Calculated properties

1. Al1 Na1 S2 (I4₁/amd): GGA-PBEsol hole mass (harmonic mean over directions) 0.453 m_e
2. ordered In₀.₅Ga₀.₅S (P6₃mc): PET-OMAD-S+D3(BJ) (machine-learned potential) shear modulus (Hill average) 21.68 GPa, Young's modulus (Hill average) 55.36 GPa, elastic constant C11 95.66 GPa, elastic constant C12 34.54 GPa, elastic constant C13 18.07 GPa, elastic constant C33 57.00 GPa
3. Cu2 F1 N1 (P-4m2), ε_[110] = +2.4%, uniaxial: GGA-PBE mean transverse strain -1.032 %
4. MnNiAgGe (F-43m): GGA-PBE density of states within about 0.2 eV of the Fermi level 0.445 states/eV per atom, mean Fermi velocity 4.847 10⁵ m/s, spin polarisation near the Fermi level 1.08 %, largest spin moment on one atom 3.952 μB